[DFT-r2SCAN] Dy2NiSi2 in C2/m (remark: 4f moments left out; the magnetic order is undecided): site magnetic moment (max.) = 0.16 μ_B, saturation magnetization = 0.08 T, abs(P(EF)) = 38 %